Calculated properties

BaPdGa (P-6m2) | GGA-PBEsol | second-order elastic constant C13 36.33 GPa | second-order elastic constant C33 52.89 GPa | second-order elastic constant C44 10.97 GPa | direction-averaged Drude plasma frequency 4.538 eV | ab-plane unscreened plasma frequency 4.910 eV | Drude plasma energy ħω_p along the c axis 3.683 eV
tetragonal Zr₂MoPd (P4/mmm) | GGA-PBEsol | second-order elastic constant C13 109.2 GPa | second-order elastic constant C33 235.4 GPa | second-order elastic constant C44 41.98 GPa | direction-averaged Drude plasma frequency 4.267 eV | ab-plane unscreened plasma frequency 4.303 eV | Drude plasma energy ħω_p along the c axis 4.192 eV
tetragonal AgLa₂Y (P4mm) | GGA-PBEsol | second-order elastic constant C13 29.78 GPa | second-order elastic constant C33 40.04 GPa | second-order elastic constant C44 31.78 GPa | direction-averaged Drude plasma frequency 3.947 eV | ab-plane unscreened plasma frequency 4.124 eV | Drude plasma energy ħω_p along the c axis 3.565 eV
NbVAu2 (P4/mmm) | optPBE-vdW | second-order elastic constant C13 163.7 GPa | second-order elastic constant C33 227.3 GPa | second-order elastic constant C44 99.27 GPa | Poisson's ratio (Hill) 0.359 | polycrystalline longitudinal sound velocity 4.241 km/s | shear sound speed (polycrystalline) 1.987 km/s
tetragonal K₃AgBr₂ (I4/mmm) | GGA-PBEsol | second-order elastic constant C13 3.86 GPa | second-order elastic constant C33 30.44 GPa | second-order elastic constant C44 3.82 GPa | Poisson's ratio (Hill) 0.287 | polycrystalline longitudinal sound velocity 2.708 km/s | shear sound speed (polycrystalline) 1.480 km/s
rhombohedral BaPd₂Au (R-3m) | GGA-PBEsol | second-order elastic constant C13 13.94 GPa | second-order elastic constant C33 89.42 GPa | second-order elastic constant C44 6.40 GPa | direction-averaged Drude plasma frequency 5.137 eV | ab-plane unscreened plasma frequency 6.021 eV | Drude plasma energy ħω_p along the c axis 2.581 eV
hexagonal strontium nickelate (P6₃mc) | GGA-PBEsol | second-order elastic constant C13 25.55 GPa | second-order elastic constant C33 214.4 GPa | second-order elastic constant C44 3.71 GPa | Poisson's ratio (Hill) 0.361
tetragonal Sr₂BaIn (P4mm) | GGA-PBEsol | second-order elastic constant C13 13.23 GPa | second-order elastic constant C33 19.99 GPa | second-order elastic constant C44 13.00 GPa | Poisson's ratio (Hill) 0.252 | polycrystalline longitudinal sound velocity 2.716 km/s | shear sound speed (polycrystalline) 1.565 km/s
tetragonal FeAuNi (I4mm) | HSE | second-order elastic constant C13 89.00 GPa | second-order elastic constant C33 167.0 GPa | second-order elastic constant C44 54.95 GPa | largest on-site spin moment 3.368 Bohr magnetons | Poisson's ratio (Hill) 0.326 | polycrystalline longitudinal sound velocity 3.976 km/s
tetragonal Gd₂AsN (P4/mmm) | GGA-PBEsol | second-order elastic constant C13 36.23 GPa | second-order elastic constant C33 225.1 GPa | second-order elastic constant C44 55.02 GPa | largest on-site spin moment 6.954 Bohr magnetons | Poisson's ratio (Hill) 0.214 | polycrystalline longitudinal sound velocity 4.804 km/s
TiSe (P-6m2) | GGA-PBEsol | second-order elastic constant C13 90.08 GPa | second-order elastic constant C33 285.8 GPa | second-order elastic constant C44 135.1 GPa | Poisson's ratio (Hill) 0.216 | polycrystalline longitudinal sound velocity 6.263 km/s | shear sound speed (polycrystalline) 3.768 km/s
tetragonal Cd₂GeSiN₄ (I-4) | GGA-PBEsol | second-order elastic constant C13 145.1 GPa | second-order elastic constant C33 206.5 GPa | second-order elastic constant C44 115.8 GPa | Poisson's ratio (Hill) 0.300 | polycrystalline longitudinal sound velocity 6.608 km/s | shear sound speed (polycrystalline) 3.534 km/s
tetragonal MnPt₄ (I4/m) | GGA-PBEsol (remark: not the ground state) | second-order elastic constant C13 203.8 GPa | second-order elastic constant C33 306.6 GPa | second-order elastic constant C44 100.8 GPa | largest on-site spin moment 3.711 Bohr magnetons | Poisson's ratio (Hill) 0.353 | polycrystalline longitudinal sound velocity 4.275 km/s
NaAgC2 (P4/mmm) | optB86b-vdW | second-order elastic constant C13 3.66 GPa | second-order elastic constant C33 374.9 GPa | second-order elastic constant C44 3.02 GPa | Poisson's ratio (Hill) 0.294
FeCuZn6 (P4/mmm) | GGA-PBEsol (remark: not the ground state) | second-order elastic constant C13 110.9 GPa | second-order elastic constant C33 160.4 GPa | second-order elastic constant C44 66.19 GPa | largest on-site spin moment 1.884 Bohr magnetons | Poisson's ratio (Hill) 0.339 | polycrystalline longitudinal sound velocity 4.684 km/s
rhombohedral AlScIn₂N₄ (R-3m) | GGA-PBEsol | second-order elastic constant C13 99.67 GPa | second-order elastic constant C33 407.8 GPa | second-order elastic constant C44 101.0 GPa | Poisson's ratio (Hill) 0.259 | polycrystalline longitudinal sound velocity 7.359 km/s | shear sound speed (polycrystalline) 4.196 km/s